CaNiAuSi₂ in I-4m2, #119 by DFT (PBEsol) => calculated band-gap energy 0.00 eV
Li2AlIrO4 in P2/m by DFT (PBEsol) => Voigt–Reuss–Hill shear modulus 69.14 GPa, VRH-averaged elastic modulus E 177.7 GPa, Hill-averaged Poisson ratio 0.285, polycrystalline P-wave velocity 5.760 km/s, v_t (polycrystal) 3.160 km/s
ScTi₂Ga₄ in I4/mmm, #139 by DFT (PBEsol) (remark: doubtful: the average over energy may be far from the value at the Fermi level itself, and can even change the other way) => density of states N(E) averaged over approximately E_F ± 0.2 eV 0.770 states/eV per atom
CsScGeBr₆ in P312, #149, pressure: 4 GPa by r2SCAN meta-GGA => minimum optical phonon frequency ω_min at the Γ point (imaginary modes negative) -37.77 cm^-1, relative permittivity ε_r (electronic contribution, averaged over directions) 4.139, orientationally averaged refractive index in the long-wavelength limit 2.035
CaAuZn₂Sn in I4mm, #107, lattice fixed to that of CaAuZn₂Ge by HSE06 hybrid DFT => minimum optical phonon frequency ω_min at the Γ point (imaginary modes negative) 49.96 cm^-1
Na₂Li₂Cl₃Br in P4/mmm, #123 by MACE-MPA-0+D3(BJ) (machine-learned potential) => formation enthalpy -1.95 eV/atom
Gd₃RbTl₂S₆ in C2/m, #12 by TASK => net spin moment 1.75 μB per atom
HgCd₂Se₃ in Cc, #9 by DFT (PBEsol) => formation enthalpy -0.44 eV/atom